* orthorhombic Ag₂GeS₃ (Cmc2₁, no. 36): a fit to the RPA's screening (on r2SCAN's bands) inverse range of the screening 1.25 Å⁻¹